## orthorhombic BaSr2CaCl8 (space group Pmmm, #47)
r2SCAN+rVV10 results
nearest neighbours (Ca–Cl): 2.89 Å
nearest neighbours (Sr–Cl): 2.98 Å
nearest neighbours (Ba–Cl): 3.09 Å

## Dy2Zn(SO4)2(TeO3)2 (space group P-1)
r2SCAN results
nearest neighbours (S–O): 1.47 Å
nearest neighbours (Te–O): 1.88 Å
nearest neighbours (Zn–O): 2.02 Å
nearest neighbours (Dy–O): 2.25 Å

## SrCuPaS4 (space group P21/m)
r2SCAN results
nearest neighbours (Cu–S): 2.23 Å
nearest neighbours (Pa–S): 2.62 Å
nearest neighbours (Sr–S): 2.85 Å

## Cu2Fe3Sn(PO4)6 (space group P1)
r2SCAN+U results
nearest neighbours (P–O): 1.50 Å
nearest neighbours (Fe–O): 1.89 Å
nearest neighbours (Cu–O): 1.94 Å
nearest neighbours (Sn–O): 1.98 Å

## CaW(PO4)2 (space group C2/m)
r2SCAN+U results
nearest neighbours (P–O): 1.50 Å
nearest neighbours (W–O): 1.97 Å
nearest neighbours (Ca–O): 2.33 Å

## AmMg3P3 (space group P63/mmc)
r2SCAN results
nearest neighbours (Mg–P): 2.43 Å
nearest neighbours (Am–P): 2.92 Å

## TiMo15 (space group Cmmm)
r2SCAN results
nearest neighbours (Mo–Mo): 2.71 Å
nearest neighbours (Ti–Mo): 2.73 Å

## trigonal Pd2Pt3Ag (space group P-3m1, #164)
r2SCAN results
nearest neighbours (Ag–Ag): 2.77 Å
nearest neighbours (Pd–Pd): 2.77 Å
nearest neighbours (Pt–Pt): 2.77 Å

## monoclinic C3H10NI (space group P2_1/m, #11)
r2SCAN+rVV10 results
nearest neighbours (H–N): 1.05 Å
nearest neighbours (C–H): 1.09 Å
nearest neighbours (H–I): 2.44 Å

## orthorhombic BaNi2As4 (space group Fddd, #70)
r2SCAN results
nearest neighbours (Ni–As): 2.29 Å
nearest neighbours (Ba–As): 3.41 Å

## orthorhombic Zr6ZnS2 (space group Pnnm, #58)
r2SCAN results
nearest neighbours (Zr–S): 2.62 Å
nearest neighbours (Zr–Zn): 2.74 Å

## monoclinic SrPd2Bi3 (space group C2/m, #12)
r2SCAN+rVV10 results
nearest neighbours (Pd–Bi): 2.77 Å
nearest neighbours (Sr–Pd): 3.20 Å

## orthorhombic Ba3Ca4Ag4 (space group Immm, #71)
r2SCAN results
nearest neighbours (Ca–Ag): 3.14 Å
nearest neighbours (Ba–Ag): 3.52 Å

## CsNaZnBr4 (space group P21/m)
r2SCAN+rVV10 results
nearest neighbours (Zn–Br): 2.37 Å
nearest neighbours (Na–Br): 2.86 Å
nearest neighbours (Cs–Br): 3.45 Å

## orthorhombic Ca3MgIn2 (space group Cmmm, #65)
r2SCAN results
nearest neighbours (Ca–In): 3.25 Å
nearest neighbours (Ca–Mg): 3.35 Å

## tetragonal CrRh4AuGa2 (space group P4/mmm, #123)
r2SCAN results
nearest neighbours (Cr–Rh): 2.58 Å
nearest neighbours (Rh–Ga): 2.58 Å
nearest neighbours (Rh–Au): 2.75 Å